Calculated properties

Crystal & Case & Method & Remark & Result \\
\hline
pristine Mo(110) & Mo(CO)6 adsorbed on a full inhibitor layer of ethanethiol (bound by EtSH → C2H5S* + ½ H2; 5.9 per nm²), less one molecule per cell,, 1.54 nm² cell & r2SCAN+rVV10 & - & shortest distance from the molecule's O to an inhibitor's H 2.53 Å; height of the precursor's Mo above the undisturbed layer's top heavy atom 2.1 Å; net Bader charge of the adsorbed molecule -0.17 e \\
bare Cu(111) & Hf(NO3)4 adsorbed on a full inhibitor layer of aniline (bound by aniline → C6H6N* + ½ H2; 5.4 per nm²), 1.48 nm² cell & r2SCAN+rVV10 & - & shortest distance from the molecule's O to an inhibitor's H 2.52 Å; height of the precursor's Hf above the undisturbed layer's top heavy atom 4.1 Å; net Bader charge of the adsorbed molecule -0.22 e \\
bare (100) face of TiN & tricarbonyl(1,3-cyclohexadiene)ruthenium adsorbed on a full inhibitor layer of butylphosphonic acid (bound by BuPO3H2 → PC4H10O3* + ½ H2; 5.6 per nm²), 1.78 nm² cell & r2SCAN+rVV10 & its electronic state is in doubt & shortest distance from the molecule's O to an inhibitor's H 2.66 Å; height of the precursor's Ru above the undisturbed layer's top heavy atom 3.8 Å; net Bader charge of the adsorbed molecule -0.01 e \\
clean C54-TiSi$_{2}$(001) surface & MoO2Cl2 adsorbed on a full inhibitor layer of aniline (bound by aniline → C6H6N* + H*; 4.5 per nm²), less one molecule per cell,, 1.57 nm² cell & r2SCAN+rVV10 & the slab has a lower form & shortest distance from the molecule's O to an inhibitor's H 1.98 Å; shortest distance from the molecule's Mo to an inhibitor's H 1.97 Å; shortest distance from the molecule's Cl to the surface's Ti 2.58 Å; height of the precursor's Mo above the undisturbed layer's top heavy atom -2.6 Å; net Bader charge of the adsorbed molecule -0.59 e \\
amorphous SiO$_{2}$ with 4.1 OH per 100 Å² of surface & Mo(CO)6 adsorbed on a full inhibitor layer of HCOOH (bound by HCOOH + OH* → CHO2* + H2O; 4.1 per nm²), 1.45 nm² cell & r2SCAN+rVV10 & one patch of a glass that a learned potential made; the slab has a lower form & shortest distance from the molecule's O to an inhibitor's H 2.59 Å; height of the precursor's Mo above the undisturbed layer's top heavy atom 1.2 Å; net Bader charge of the adsorbed molecule 0.00 e \\
pristine Ru(0001) & tricarbonyl(trimethylenemethane)ruthenium adsorbed on a full inhibitor layer of ethanol (bound by EtOH → C2H5O* + ½ H2; 5.7 per nm²), less one molecule per cell,, 1.57 nm² cell & r2SCAN+rVV10 & it binds more strongly between the inhibitors & shortest distance from the molecule's O to an inhibitor's H 2.68 Å; height of the precursor's Ru above the undisturbed layer's top heavy atom 3.0 Å; net Bader charge of the adsorbed molecule -0.01 e \\
amorphous Al$_{2}$O$_{3}$ with 7.2 OH per 100 Å² of surface & Mo(CO)6 adsorbed on a full inhibitor layer of ethanol (bound by EtOH + OH* → C2H5O* + H2O; 5.4 per nm²), 1.11 nm² cell & r2SCAN+rVV10 & one patch of a glass that a learned potential made; the slab has a lower form & shortest distance from the molecule's O to an inhibitor's H 2.53 Å; height of the precursor's Mo above the undisturbed layer's top heavy atom 1.5 Å; net Bader charge of the adsorbed molecule -0.03 e \\
bare Co(0001) & tricarbonyl(trimethylenemethane)ruthenium adsorbed on a full inhibitor layer of acetic acid (bound by AcOH → C2H3O2* + ½ H2; 6.8 per nm²), 1.47 nm² cell & r2SCAN+rVV10 & - & shortest distance from the molecule's O to an inhibitor's H 2.67 Å; height of the precursor's Ru above the undisturbed layer's top heavy atom 3.9 Å; net Bader charge of the adsorbed molecule -0.01 e \\
pristine W(110) & Mo(CO)6 adsorbed on a full inhibitor layer of bis(dimethylamino)dimethylsilane (bound by SiMe2(NMe2)2 → SiC4H12N* + C2H6N*; 1.3 per nm²), 1.48 nm² cell & r2SCAN+rVV10 & it binds more strongly between the inhibitors & shortest distance from the molecule's O to an inhibitor's H 2.59 Å; height of the precursor's Mo above the undisturbed layer's top heavy atom 3.2 Å; net Bader charge of the adsorbed molecule -0.04 e \\
disordered RuO$_{2}$ layer on Ru(0001), with 3.8 OH per nm² (a model of ruthenium's native oxide) & tricarbonyl(trimethylenemethane)ruthenium adsorbed on a full inhibitor layer of bis(dimethylamino)dimethylsilane (bound by SiMe2(NMe2)2 + H* → SiC4H12N* + C2H7N; 1.9 per nm²), 1.57 nm² cell & r2SCAN+rVV10 & one patch of a glass that a learned potential made & shortest distance from the molecule's O to an inhibitor's H 2.45 Å; height of the precursor's Ru above the undisturbed layer's top heavy atom 1.9 Å; net Bader charge of the adsorbed molecule 0.00 e \\